HF adsorption on GaN(0001) covered by NH$_2$ on 0.75 and NH$_3$ on 0.25 of the top Ga atoms, molecular adsorption, coverage 0.95 nm⁻²
functional: ωB97M-V//r2SCAN+rVV10
remark: not checked against measurements; the slab has an unscreened polarization field; at best metastable, as a reacted form is lower in r2SCAN+rVV10
E$_{ad}$ (negative values indicate attraction to the surface): -0.36 eV

IF$_3$⁺ + F + 2e⁻ channel in electron ionization of gaseous IF$_4$
functional: ωB97M-V//ωB97X-D3(BJ)
remark: not checked against measurements
reaction threshold energy from thermochemistry at 0 K: 12.92 eV

the aqueous cleavage of the Ge-O bond of Ge(OH)3-OSiH3 (a cluster model of SiGe's oxide) by acetic acid, 3 further explicit waters, etchant at 1 mol/L, associative path
functional: ωB97M-V/SMD//B3LYP-D4
remark: this method missed its lab check; in ωB97M-V/SMD it lies below a neighboring minimum, so is no barrier from that side
G(TS1) − G(separated reactants) for Ge–O bond formation with H transfer at 25 °C: 37.3 kJ mol⁻¹

amorphous In-Ga-Zn-O (In:Ga:Zn = 2:1:2), O atom (bonded to 3 In; 2.97 Å from the defect) at an O vacancy holding one H (charge +1; as H on metal; the missing O was bonded to 3 In and 1 Ga; nearest metals Ga at 1.8 Å, In at 2.4 Å, In at 2.5 Å, In at 2.5 Å and Ga at 3.6 Å)
functional: r²SCAN
remark: not checked against measurements; a learned potential made the glass; without the cell's charged background, about 0.2 eV higher per unit of positive charge; with the core hole its sign may differ
ΔE$_B$(O 1s, initial state) with respect to the pristine-film O average: -0.15 eV
initial-state O 1s core-level binding energy shift relative to the same atom in the defect-free structure: 0.31 eV

alpha-alumina, Al vacancy defect complexed with Cl incorporated on the O sublattice, spin-1/2 center with charge +1 and roughly C1 symmetry
functional: HSE
remark: the ground state is unsure
combined contribution of all aluminum atoms to the net spin magnetisation: 0.00 electrons
combined contribution of all chlorine atoms to the net spin magnetisation: 0.18 electrons
combined contribution of all oxygen atoms to the net spin magnetisation: 0.82 electrons

solid Ga2(C2H7N2)2(Me)4 (C2H7N2 has SMILES CN(C)[NH-]), molecular solid, space group: P$\bar{1}$, formula units per primitive cell: 1
functional: r2SCAN+rVV10//rev-vdW-DF2
remark: the same calculation in rev-vdW-DF2 missed its lab check on differences between like compounds; melting and decomposition are ignored
log10(p$_{vap}$/Pa) at 25 °C: -0.9
log10(p$_{vap}$/Pa) at 75 °C: 1.6
log10(p$_{vap}$/Pa) at 125 °C: 3.5
sublimation temperature T$_{sub}$ at a vapour pressure of 1 mmHg: 361 K

Sc at the Σ5 (210)[001] symmetric tilt grain boundary in fcc Ir, one solute atom per 0.83 nm²
functional: RPBE
remark: only its sign in r2SCAN was checked against measurements; the fracture surfaces are metastable
Rice-Wang change in work of separation per solute atom, solute at its most stable site on either fracture surface (negative if embrittling): -0.47 eV

otherwise bromine-terminated Si(001) 2x1 surface, reaction BH3(g) → BH2* + H* (dissociative adsorption) at the two atoms of one dimer (bare Si and bare Si), surface supercell of 2.36 nm²
functional: r2SCAN+rVV10
B-Si bond length of the newly formed bond in the product: 1.95 Å
H-Si bond length of the newly formed bond in the product: 1.49 Å

Au on N's site in free-standing monolayer h-BN
functional: dielectric-dependent range-separated hybrid r2SCAN
remark: such values missed their lab check
(+1/+2) level relative to the valence band maximum: 0.24 eV
ε(+2/+1) − E$_{vac}$: -7.60 eV
(0/+1) level relative to the valence band maximum: 2.85 eV
ε(+1/0) − E$_{vac}$: -4.99 eV
(-1/0) level relative to the valence band maximum: 6.42 eV
ε(0/-1) − E$_{vac}$: -1.42 eV

gaseous SeCl(NEtMe), name: chloro(ethylmethylamido)selenium
functional: ωB97M-V//ωB97X-D3(BJ)
Cl 3p contribution to the orbital occupied by the extra electron in the fragmented anion: 80 %
N 2p contribution to the orbital occupied by the extra electron in the fragmented anion: 8 %
Se 4p contribution to the orbital occupied by the extra electron in the fragmented anion: 5 %
C 2p contribution to the orbital occupied by the extra electron in the fragmented anion: 4 %
r.m.s. radius of the captured electron's orbital in the anion after dissociation: 2.2 Å

parallel-stacked bilayer MoS$_2$ in AbA BcB registry, under +4% biaxial strain, stacking listed bottom to top, anions in uppercase
functional: rev-vdW-DF2 with spin-orbit coupling
remark: not checked against measurements
energy splitting of the two highest occupied bands at K: 81 meV
V$_{top}$ − V$_{bottom}$ (mean electrostatic potential at each layer's atoms): -74.4 mV

Si-site-doped SiGe (F-43m) with 8.7×10²⁰ Al atoms per cm³ (3.7% of that sublattice), ordered alloy, periodic dopants in charge state q = 0, undoped lattice parameters from r2SCAN, w/o SOC
functional: TASK on r2SCAN geometries
remark: not checked against measurements
Fermi energy below the valence band edge for jellium doping of the pure host to the same hole density: 0.364 eV

In-doped wurtzite AlN with In on 8.33% of cation sites, (0001) film, equibiaxial strain +3%, one SQS realization (Al$_{44}$In$_4$N$_{48}$), single polarization domain
functional: LDA
remark: not checked against measurements
elastic stiffness C$_{11}$: 327 GPa
elastic stiffness C$_{12}$: 100 GPa
elastic stiffness C$_{13}$: 108 GPa
elastic stiffness C$_{33}$: 276 GPa
elastic stiffness C$_{44}$: 116 GPa

individual H atom on a suspended, defect-free single-layer h-BN membrane
functional: rev-vdW-DF2 on r2SCAN+rVV10 geometries
remark: r2SCAN+rVV10 missed the one such barrier measured; bonds of the sheet break open; partly strain, at r2SCAN+rVV10's lattice constant
energy of the penetration transition state with respect to the isolated atom: 2.82 eV
energy relative to ½ H2 (at the transition state for passing through): 5.24 eV

pseudomorphic Cu overlayer on Os(0001)
functional: GGA-PBEsol
remark: the same calculation in r2SCAN+rVV10 missed its lab check on wetting
ΔE$_f$ (ML 1) per atom vs. unstrained bulk metal, negative for wetting: -0.24 eV
formation energy per atom of monolayer 2 relative to the unstrained bulk metal: 0.05 eV
formation energy per atom of monolayer 3 relative to the unstrained bulk metal: 0.09 eV
change in surface energy on adding the first monolayer, relative to the bulk metal: -0.60 J/m2
E$_b$(1 ML) = (E$_{slab}$ + N E$_{atom}$ − E$_{ML}$/slab)/N: 4.32 eV
ΔE$_{bury}$ per atom (first ML beneath one substrate layer): 1.11 eV

gas-phase electron-impact dissociative ionization SiOBr$_2$ + e⁻ → Br⁺ + SiOBr + 2e⁻
functional: ωB97M-V//ωB97X-D3(BJ)
remark: not checked against measurements
reaction threshold energy from thermochemistry at 0 K: 15.19 eV

180° domain boundary on (31$\bar{4}$0) in wurtzite SiC, stepped IDB* (a kink each 3½ cells), propagating through movement of those kinks, under +4% c-plane biaxial strain
functional: r2SCAN+rVV10
remark: not checked against measurements; small changes of the gap are unreliable
calculated E$_g$ (of a single domain, on the supercell's k-mesh): 2.57 eV
calculated E$_g$ (with the walls, on the supercell's k-mesh): 2.48 eV
valence-band offset relative to a single domain: 0.09 eV
E$_c$ − E$_c$(single domain): 0.00 eV

a 2-atom Mo cluster on α-cristobalite SiO2(101) with 4.9 Cl per nm², lowest heaped or upright form
functional: r2SCAN+rVV10
shortest intracluster Mo–Mo distance: 2.01 Å
shortest distance to a surface Cl atom: 3.20 Å
Σq_Bader over the cluster atoms: 0.08 e
Hirshfeld net spin population N↑ − N↓ of the cluster: 0.2 μ_B
adhesion energy of the cluster to the support, without cluster relaxation energy (positive = attractive): 0.35 eV

sinoite (disilicon dinitride oxide), O vacancy defect, spin magnetic moments of 0 and 1 μB in charge states +2 and +1, respectively
functional: DD-r2SCAN
remark: one charge is never the lowest (negative U)
mass-weighted atomic displacement between the relaxed +2 and +1 charge states: 4.18 amu^½ Å
ΔR$_{max}$ between charge states +2 and +1: 0.50 Å

In-Ga-O in the amorphous phase (In:Ga at. ratio 1:2), Ga atom (bonded to 6 O; 3.60 Å from the defect) at interstitial H (charge +1; as a hydroxyl; nearest metals Ga at 2.4 Å, In at 2.5 Å, Ga at 2.6 Å, In at 2.7 Å and Ga at 2.8 Å)
functional: r²SCAN
remark: such values missed their lab check; a learned potential made the glass
⁷¹Ga quadrupole coupling constant (C_Q): -25.8 MHz
EFG asymmetry parameter η: 0.08

non-crystalline HfO$_2$ with 6.7 surface OH groups per square nanometer, reaction O-H* + HfCp2Me2 → O-Hf(C5H5)Me2* + CpH (HfCp2Me2 = bis(cyclopentadienyl)dimethylhafnium), 1.19 nm² periodic slab, gas held at 10 Pa
functional: transition-state theory on rev-vdW-DF2//r2SCAN+rVV10
remark: this method missed its lab check on sticking probabilities; one patch of a glass that a learned potential made; with estimated vibrations
common logarithm of the net per-site reaction rate in s⁻¹ at 150 °C, competition from other reactions ignored: -6.2
common logarithm of the net per-site reaction rate in s⁻¹ at 250 °C, competition from other reactions ignored: -5.5
common logarithm of the net per-site reaction rate in s⁻¹ at 350 °C, competition from other reactions ignored: -5.1
common logarithm of the net per-site reaction rate in s⁻¹ at 450 °C, competition from other reactions ignored: -4.7

dissociative electron capture by gaseous VO$_2$F to give VOF⁻ and atomic oxygen
functional: ωB97M-V//ωB97X-D3(BJ)
remark: not checked against measurements; unsure, as CCSD(T) disagrees
reaction threshold energy from thermochemistry at 0 K: 3.58 eV

hcp ruthenium (space group P6$_3$/mmc), Ru-vacancy-assisted migration of Ru-site Mo, path: the lowest for long-range travel
functional: r²SCAN
remark: a rival form or path lies close; the same calculation in PBEsol missed its lab check
ΔV$_m$ (> 0 if the migration barrier rises under compression): 2.9 Å3
strain derivative of the migration barrier for biaxial strain in the (001) plane (tensile positive): -79 meV/%
lowest (signed) strain coefficient of the migration energy among orientations, under uniaxial tension along [100]: -62 meV/%
largest (most positive) strain coefficient of the migration energy among orientations, under uniaxial tension along [100]: 25 meV/%

TS2 for cleavage of the Si–O bond of the SiO$_2$ model cluster Si(OH)$_3$-OSi(OH)$_3$ by H$_3$PO$_4$ in water, 3 further explicit waters, etchant at 1 mol/L, associative path; at this point: H transfer
functional: ωB97M-V/SMD//B3LYP-D4
Si(central)–O(leaving) Wiberg index: 0.42
IAO atomic charge at the Si centre: 1.88 e
IAO charge q(O) of the leaving atom: -0.91 e

zinc-blende Si$_{0.5}$Ge$_{0.5}$, Cr incorporated on the Si sublattice, ordered alloy, total magnetic moment 2 μB for q = 0 and 3 μB for q = -1
functional: r²SCAN
remark: may be a broken-symmetry spin state; such energies were too low in their lab check
vertical emission energy for radiative electron capture at charge state 0: 0.14 eV
vertical electron photoionization energy of the defect in charge state -1: 0.32 eV
vertical transition energy for radiative hole capture, initial charge state -1: 0.46 eV
vertical absorption energy for exciting a valence band electron to the defect at charge 0: 0.64 eV

gaseous VO(OH)⁻, quartet, anion of: hydroxooxovanadium
functional: ωB97X-D3(BJ)
harmonic wave number ν̃ of vibration 1 of 6 in order of increasing energy: 152 cm⁻¹
harmonic wave number ν̃ of vibration 2 of 6 in order of increasing energy: 256 cm⁻¹
harmonic wave number ν̃ of vibration 3 of 6 in order of increasing energy: 398 cm⁻¹
harmonic wave number ν̃ of vibration 4 of 6 in order of increasing energy: 585 cm⁻¹
harmonic wave number ν̃ of vibration 5 of 6 in order of increasing energy: 934 cm⁻¹
harmonic wave number ν̃ of vibration 6 of 6 in order of increasing energy: 3966 cm⁻¹

Mo3Te4 (space group R-3), r2SCAN structure
functional: HSE
remark: its Fermi surface is small, so slight doping could change this greatly; this method found a gap on its coarse mesh, which may be false
ρλ along the a axis at constant λ: 136 ×10⁻¹⁶ Ω m²
ρ₀λ product along c (constant mean free path approximation): 261 ×10⁻¹⁶ Ω m²
resistivity scaling figure of merit ρλ (constant-λ approximation, from orientation-averaged σ): 162 ×10⁻¹⁶ Ω m²

gaseous SbCl2I, name: dichloroiodoantimony
functional: binary-encounter-Bethe (BEB) theory on Hartree-Fock orbitals with an ωB97M-V threshold
remark: not checked against measurements
k$_{ion}$ (Maxwellian electrons, k$_{BT}$ = 2 eV): 4.9e-16 m³/s
k$_{ion}$ (Maxwellian electrons, k$_{BT}$ = 3 eV): 4e-15 m³/s
k$_{ion}$ (Maxwellian electrons, k$_{BT}$ = 5 eV): 2.5e-14 m³/s
k$_{ion}$ (Maxwellian electrons, k$_{BT}$ = 10 eV): 1.2e-13 m³/s

amorphous WO$_3$ with 4.1 × 10¹⁴ OH/cm² (model of W native oxide), inhibitor layer of 3-hexyne (bound by hexyne + H* → C6H11*), supercell area of 1.46 nm²
functional: HSE06-D3(BJ)//r2SCAN+rVV10
remark: r2SCAN+rVV10 missed its lab check on layers' densities and losses; one patch of a glass that a learned potential made
coverage at saturation, defined by site exhaustion or by further molecules gaining over 0.5 eV less than the first: 2.0 molecules per nm²

BaSnO$_3$ in the ilmenite (FeTiO3-type) structure, under stress-free conditions
functional: GGA-PBEsol
remark: not checked against measurements; the ilmenite-type cell's phonons weren't tested
energy above the perovskite phase: 428.9 meV per formula unit

diniobium nitride (space group P$\bar{3}$1m), silicon impurity atoms dissolved, chemical potentials bounded by the elemental phases or spontaneous vacancy formation, competing compounds not considered
functional: r²SCAN
remark: not checked against measurements; a lower, disordered structure isn't counted; this route is in doubt
activation energy for interstitial diffusion at equilibrium under Nb-rich conditions, referenced to the most stable site: 4.15 eV
activation energy for interstitial diffusion at equilibrium under N-rich conditions, referenced to the most stable site: 4.36 eV

amorphous In-Ga-Zn oxide (In:Ga:Zn = 1:1:2), O atom (bonded to 1 In, 1 Ga and 1 Zn; 2.36 Å from the defect) at an O vacancy holding two H (charge 0; as two H on metals; the missing O was bonded to 1 In, 1 Ga and 2 Zn; nearest metals In at 1.9 Å, Zn at 2.4 Å, Zn at 2.4 Å, Ga at 2.7 Å and Zn at 3.4 Å)
functional: r²SCAN
remark: such values missed their lab check; a learned potential made the glass; includes a lasting rearrangement of the glass
C_Q (e²qQ/h) of ¹⁷O: 5.35 MHz
EFG asymmetry parameter η: 0.12